Computed values

r2SCAN+rVV10 run on a-SiO2 (4.1 OH/nm²), reaction O-H* + AlMe3 → O-AlMe2* + CH4 (AlMe3 = trimethylaluminium) at a full inhibitor layer of acetic acid (bound by AcOH + OH* → C2H3O2* + H2O; 3.4 per nm²), in-plane cell area 1.45 nm² (remark: one patch of a glass that a learned potential made; the slab has a lower form) finished: reacting H-C distance at the transition state = 1.33 Å, reacting Al-O distance at the transition state = 3.02 Å, reacting O-H distance at the transition state = 1.31 Å, reacting Al-C distance at the transition state = 2.12 Å